DFT results

| Crystal | Symmetry | System | Method | Remark | Mean Fermi velocity [×10⁵ m/s] |
|---|---|---|---|---|---|
| hexagonal dipalladium silicide | - | structure optimized with r2SCAN | r2SCAN | - | 7.74 |
| Ga3 Ti2 | No. 83 | structure optimized with r2SCAN | HSE06 | - | 5.40 |
| C1 Ga1 Y3 | No. 221 | structure optimized with r2SCAN | r2SCAN | its Fermi surface is small, so slight doping could change this greatly | 2.53 |
| Ba2 Na1 O1 | No. 67 | r2SCAN-relaxed structure, a < c < b | LAK | without dispersion, so weakly bound layers or chains may lie too far apart | 4.72 |
| buckhornite (Pb₂BiAuTe₂S₃) | - | r2SCAN-relaxed structure, a < c < b | r2SCAN | without dispersion, so weakly bound layers or chains may lie too far apart | 8.81 |
| CaAuBi | P63mc | r2SCAN structure | r2SCAN with spin–orbit coupling | without dispersion, so weakly bound layers or chains may lie too far apart; its Fermi surface is small, so slight doping could change this greatly | 5.47 |
| Sc5Sn3 | P63/mcm | r2SCAN structure | PBEsol | - | 1.93 |
| RhSe₂ (rhodium diselenide) | No. 62 | r²SCAN geometry, b < c < a setting | PBEsol | it has a gap, or nearly one, in some functional, so may be no metal | 2.23 |
| Cd1 Pb3 Zr5 | No. 193 | structure optimized with r2SCAN | LAK | - | 3.34 |
| Ti2SnC MAX phase | P63/mmc | r2SCAN structure | r2SCAN | - | 5.73 |
| ZrGe₂ (zirconium digermanide) | No. 63 | r2SCAN-optimized geometry with lattice parameters c < a < b | PBEsol | - | 6.03 |
| Os2Al3 | I4/mmm | r2SCAN structure | r2SCAN | - | 6.30 |
| Pd3Pb | Pm-3m | r2SCAN structure | HSE06 | - | 6.25 |
| Cu2 P1 Ti1 | No. 141 | structure optimized with r2SCAN | r2SCAN | - | 3.47 |
| ScPdGa | Pnma | r2SCAN structure, axes b < a < c | LAK | - | 5.89 |
| Al1 Au4 | No. 198 | structure optimized with r2SCAN | r2SCAN | - | 5.93 |